DFT results

crystal	space group	method	remark	alloy formation enthalpy from the Cmmm parent compounds NbPtPd4 and NbPtAg4 [meV/atom]
Nb2Pt2Ag5Pd3	Cm	SCAN+rVV10	doubtful: it includes the strain energy of another functional's geometry	-28.95